amorphous phase of LaAlO3, reaction La-O + CH3OH → La-OCH3 + H-O of one molecule with one La-O bond, at one representative 2.33 Å La–O bond, attacked La coordinated by 7 O, leaving O by 1 Al and 2 La at 98° and 131° to that bond; r²SCAN+rVV10 (remark: a learned potential made the glass; other bonds change too; includes a lasting rearrangement of the glass); zero-point correction to the energy of the molecule beside the bond before it reacts (relative to the free gas and the empty glass) 0.08 eV
SiOCN (amorphous, 11 at% H, model formula Si40O40N18C10H14), reaction Si-N + H2S → Si-SH + H-N of one molecule with one Si-N bond, one scissile bond (1.75 Å) chosen for a low-lying product state, attacked Si centre bound to 2 O and 2 N, leaving-group N bound to 3 Si at 125° and 126° to the scissile bond; r²SCAN+rVV10 (remark: the glass is a bond-switching model); zero-point correction to the energy of the molecule beside the bond before it reacts (relative to the free gas and the empty glass) 0.04 eV; zero-point correction to the transition-state energy (relative to the free gas and the empty glass) 0.09 eV; zero-point correction to the reaction energy (from the free gas and the empty glass) 0.16 eV
amorphous phase of Al3O3N, reaction Al-O + H2 → Al-H + H-O of one molecule with one Al-O bond, at one 1.78 Å bond picked for a low product, with the attacked Al bonded to 4 O and 1 N, and the leaving O to 3 Al at angles of 131° and 134° to the bond; r²SCAN+rVV10 (remark: a learned potential made the glass); zero-point correction to the energy of the molecule beside the bond before it reacts (relative to the free gas and the empty glass) 0.20 eV